compound & space group & case & theory & remark & result \\
\hline
PdPt2Al3 & P4/mmm & - & rev-vdW-DF2 & - & density of electronic states g(E) within roughly 0.2 eV on either side of the Fermi level 0.315 states/eV per atom \\
tetragonal HfCu$_2$ & I4/mmm & - & GGA-PBEsol & - & density of electronic states g(E) within roughly 0.2 eV on either side of the Fermi level 0.481 states/eV per atom; average electron speed at the Fermi level 2.842 10⁵ m/s; free-carrier plasma energy averaged over all directions 3.160 eV; unscreened plasma energy in the basal plane 3.485 eV; Drude plasma energy ħω_p along the c axis 2.378 eV; product of resistivity and electron mean free path, averaged over directions 19.48 10⁻¹⁶ Ω m² \\
tetragonal SrYCd$_4$ & I$\bar{4}$m2 & on the lattice of SrYGa4 & HSE & - & density of electronic states g(E) within roughly 0.2 eV on either side of the Fermi level 0.647 states/eV per atom \\
trigonal Nb$_2$Os & P$\bar{3}$m1 & - & vdW-DF-cx+SOC & - & density of electronic states g(E) within roughly 0.2 eV on either side of the Fermi level 0.447 states/eV per atom \\
cubic Cu$_7$Ge & Fm$\bar{3}$m & +1.5% shear strain between [110] and [001] & WC & - & density of electronic states g(E) within roughly 0.2 eV on either side of the Fermi level 0.276 states/eV per atom \\
HfCuIn & Immm & - & vdW-DF2 & - & density of electronic states g(E) within roughly 0.2 eV on either side of the Fermi level 0.749 states/eV per atom \\
orthorhombic Ti$_3$W$_5$ & Cmmm & - & HSE & - & density of electronic states g(E) within roughly 0.2 eV on either side of the Fermi level 1.006 states/eV per atom \\
orthorhombic ordered PbSi$_{0.5}$Ge$_{1.5}$ & Imm2 & on the lattice of Sn2SiGe3 & SOGGA11 & - & density of electronic states g(E) within roughly 0.2 eV on either side of the Fermi level 0.245 states/eV per atom \\
trigonal NbMoSe$_3$Te & P3m1 & -3% biaxial strain in the (0001) plane & r²SCAN & - & density of electronic states g(E) within roughly 0.2 eV on either side of the Fermi level 0.562 states/eV per atom \\
B2 MgLa & Pm$\bar{3}$m & - & GGA-PBEsol & - & density of electronic states g(E) within roughly 0.2 eV on either side of the Fermi level 1.007 states/eV per atom; average electron speed at the Fermi level 3.743 10⁵ m/s; Hill-averaged shear modulus G$_H$ 21.88 GPa; E$_{VRH}$ 54.86 GPa; elastic stiffness constant C$_{11}$ 49.04 GPa; elastic stiffness constant C$_{12}$ 31.18 GPa \\
orthorhombic Cu$_2$GeS$_3$ & Imm2 & -0.75% uniaxial strain along [010] & r²SCAN & - & density of electronic states g(E) within roughly 0.2 eV on either side of the Fermi level 0.065 states/eV per atom; total energy per atom referenced to zero strain 0.370 meV/atom; axial stress under uniaxial loading (tensile positive) -0.852 GPa \\
Ti4GaSn & P-6m2 & -1.5% biaxial strain in the (11-20) plane & r2SCAN+SOC & - & density of electronic states g(E) within roughly 0.2 eV on either side of the Fermi level 0.905 states/eV per atom; total energy per atom referenced to zero strain 5.963 meV/atom; average in-plane stress (σ$_{xx}$ + σ$_{yy}$)/2 (tensile > 0) -3.829 GPa \\
tetragonal SrYRu$_2$Ge$_2$ & P4mm & - & AM05 & - & density of electronic states g(E) within roughly 0.2 eV on either side of the Fermi level 0.712 states/eV per atom \\
trigonal BaScCu$_2$Ge$_2$ & P$\bar{3}$m1 & on the lattice of BaYCu2Ge2 & GGA-PBEsol & - & density of electronic states g(E) within roughly 0.2 eV on either side of the Fermi level 0.436 states/eV per atom; free-carrier plasma energy averaged over all directions 3.141 eV; unscreened plasma energy in the basal plane 3.440 eV; Drude plasma energy ħω_p along the c axis 2.435 eV; product of resistivity and electron mean free path, averaged over directions 23.25 10⁻¹⁶ Ω m²; resistivity–mean free path product in the basal plane 20.54 10⁻¹⁶ Ω m² \\
tetragonal Pd$_5$InP & P4/mmm & - & HSE & - & density of electronic states g(E) within roughly 0.2 eV on either side of the Fermi level 0.146 states/eV per atom \\
Hf2CSb & R-3m & on the lattice of Ti2CSb & r²SCAN & - & density of electronic states g(E) within roughly 0.2 eV on either side of the Fermi level 0.474 states/eV per atom; average electron speed at the Fermi level 5.715 10⁵ m/s; free-carrier plasma energy averaged over all directions 5.565 eV; unscreened plasma energy in the basal plane 6.199 eV; Drude plasma energy ħω_p along the c axis 4.004 eV; product of resistivity and electron mean free path, averaged over directions 10.35 10⁻¹⁶ Ω m² \\
cubic Sc$_2$HgIn & Fm$\bar{3}$m & - & r²SCAN & - & density of electronic states g(E) within roughly 0.2 eV on either side of the Fermi level 0.868 states/eV per atom; average electron speed at the Fermi level 2.777 10⁵ m/s \\
monoclinic WAs$_2$ & C2/m & +1% uniaxial strain along [010] & r²SCAN & - & density of electronic states g(E) within roughly 0.2 eV on either side of the Fermi level 0.371 states/eV per atom; total energy per atom referenced to zero strain 1.100 meV/atom; axial stress under uniaxial loading (tensile positive) 1.895 GPa \\
orthorhombic Hf$_2$PtPd & Cmmm & - & optB88-vdW & - & density of electronic states g(E) within roughly 0.2 eV on either side of the Fermi level 0.911 states/eV per atom; average electron speed at the Fermi level 5.172 10⁵ m/s \\
TiCo4Ga & F-43m & - & PBEsol+SOC & - & density of electronic states g(E) within roughly 0.2 eV on either side of the Fermi level 1.374 states/eV per atom; maximum site-projected spin moment 0.953 Bohr magnetons; largest orbital moment magnitude on any atom 0.061 Bohr magnetons \\
cubic TaFeAuAl & F$\bar{4}$3m & - & LDA+SOC & not the ground state & density of electronic states g(E) within roughly 0.2 eV on either side of the Fermi level 0.664 states/eV per atom; maximum site-projected spin moment 1.473 Bohr magnetons; largest orbital moment magnitude on any atom 0.053 Bohr magnetons \\
CaLa2Mg & P4mm & - & WC & - & density of electronic states g(E) within roughly 0.2 eV on either side of the Fermi level 1.251 states/eV per atom; average electron speed at the Fermi level 2.722 10⁵ m/s \\
B4AlSb3As2 & Imm2 & - & WC & - & density of electronic states g(E) within roughly 0.2 eV on either side of the Fermi level 0.070 states/eV per atom \\
hexagonal AgYAl & P6$_3$/mmc & on the lattice of MgYAl & LAK & - & density of electronic states g(E) within roughly 0.2 eV on either side of the Fermi level 0.534 states/eV per atom \\